DFT results

Compound & Space group & Case & Method & Remark & Result \\
\hline
Fe3Co2Pt4Ni & Pmm2 & (110) surface, 8.6 Å film & r2SCAN meta-GGA & - & net spin moment 1.62 μB per atom \\
Zr₂TaSnSe₈ & - & Ta_Zr× defect (site 1 of 2) in a sheet, 36 atoms per supercell & HSE06 hybrid DFT & - & vacuum work function 5.40 eV \\
MgVCo₂ & P4/mmm & Vac_Mg× defect, vs. pure elements, 32 atoms/cell & PET-OMat-S (machine-learned potential) & - & E_form 2.08 eV \\
mitrofanovite Pt₃Te₄ & R3̄m & - & rVV10 & - & N(E) within ~0.4 eV of E_F 0.374 states/eV per atom \\
HfZrN & P3m1 & - & DFT (PBEsol) & - & Debye temperature from elastic constants 335.9 K \\
Sc₈CN₃S₃ & R3̄m & Nᵢ× defect, 30 atoms per supercell & DFT-LDA & - & N(E) within ~0.4 eV of E_F 0.315 states/eV per atom \\
(101̄0) K₂NaBi surface & P6₃/mmc & slab thickness = 9.8 Å & DFT (PBEsol) & doubtful: the gap is so narrow that the bands may be crossed or inverted & theoretical energy band gap 0.04 eV \\
(100) RbMnSe₂ surface & I4̄m2 & slab thickness = 5.9 Å & r2SCAN meta-GGA & - & spin polarization ratio near the Fermi energy 100 %; largest on-site spin moment 4.271 μB \\
Al₂SnO₅ & Cmcm & vanadium at the Sn position, on 1 of 6 sublattice sites & r2SCAN meta-GGA & - & lattice constant a 3.618 angstrom; lattice parameter b 9.537 angstrom; length of lattice vector c 10.02 angstrom; ⟨d_NN⟩ (dopant site, 6-fold coordination) 1.977 angstrom; per-atom volume change ΔV/V_0 -1.255 % \\
(100) Ti₂Ga₅ surface & P4/mbm & slab thickness = 9.0 Å & HSE06 hybrid DFT & doubtful: it includes the strain energy of another functional's geometry & surface energy γ 1.63 J/m2 \\
(110) IrGaGe₂ surface & Cmcm & slab thickness = 7.1 Å & DFT (PBEsol) & - & N(E) within ~0.2 eV of E_F 0.406 states/eV per atom \\
Mg₃ZrIr₄ & P4/mmm & Mg_Ir× defect, vs. pure elements, 32 atoms/cell & GAM & doubtful: it includes the strain energy of another functional's geometry & E_form 0.91 eV \\